DFT results

GFN1-xTB (tight binding) run on Ga7BN8 (Pm) finished: Voigt–Reuss–Hill shear modulus = 61.13 GPa, isotropic Young's modulus in the Voigt–Reuss–Hill (VRH) scheme = 155.6 GPa, isotropic Poisson ratio (VRH) = 0.272, HV (empirical estimate) = 9.231 GPa, aggregate compressional wave velocity VP = 6.033 km s⁻¹, shear sound speed (polycrystalline) = 3.374 km s⁻¹
DFT (PBEsol) run on Sc2BiAlO6 (P-6m2) finished: hole effective mass (harmonic mean over directions) = 0.905 m₀
MACE-MPA-0 (machine-learned potential) run on ScGa2Al3N6 (P3m1) (remark: without LO-TO splitting) finished: highest Γ-point phonon frequency = 778 cm-1
DFT (PBE) run on SnSi₃O₈ (Cmmm), under biaxial strain of -1% in the (001) plane finished: lattice constant a = 6.033 Å, b lattice parameter = 6.227 Å, length of lattice vector c = 5.737 Å, mass per unit volume = 5.100 g/cc, mean nearest-neighbour distance = 1.818 Å, minimum distance from O to its nearest neighbors = 1.774 Å
DFT (PBEsol) run on spinel Y₂CdS₄, under biaxial strain of +3% in the (001) plane finished: hole effective mass (harmonic mean over directions) = 0.529 m₀, strain energy per atom = 9.807 meV/atom, average in-plane normal stress (+ tensile, − compressive) = 2.123 GPa
mBJ run on BaPbHf2O6 (Cm) (remark: doubtful) finished: hole effective mass (harmonic mean over directions) = 1.899 m₀
AM05 run on Hf₂Sn₃O₁₀ (Cmmm) finished: hole effective mass (harmonic mean over directions) = 1.709 m₀
PET-MAD-S 1.6 (machine-learned potential) run on MgZnO₂ (Pmc2₁), uniaxially strained by +1% along [100] finished: atomic volume = 11.8 A^3/atom
DFT (PBEsol) run on In₅ScN₆ (P31m), in the In₅AlN₆ lattice finished: theoretical smallest valence-to-conduction band gap at the same k-point = 0.799 eV
DFT (PBE) run on HfZrTi₂Si₄ (Pmmm) finished: N(E) within ~0.2 eV of EF = 0.545 states/eV per atom
WC run on Tb2BiO2 (I4/mmm), +3% biaxial strain in the (100) plane, other dimensions held finished: N(E) within ~0.2 eV of EF = 2.297 states/eV per atom, spin polarization near the Fermi level = -94.30 %, max. atomic spin moment ms = 5.824 Bohr magnetons
rSCAN run on GeSn₃C₆ (Cm) (remark: doubtful: it includes the strain energy of another functional's geometry) finished: formation energy = 0.83 eV atom⁻¹
DFT (PBEsol) run on Bi₂SeTe₂, 2D form finished: formation energy = -0.22 eV atom⁻¹
DFT (PBEsol) run on SnSiC₂ (P6₃mc) finished: formation energy = 0.39 eV atom⁻¹
HSEsol run on Zn₆SeS₂Te₃ (P31m) finished: theoretical smallest valence-to-conduction band gap at the same k-point = 1.249 eV
r2SCAN meta-GGA run on NaBaTiBiO6 (F-43m), on the lattice of NaBaZrBiO6 finished: theoretical smallest valence-to-conduction band gap at the same k-point = 0.418 eV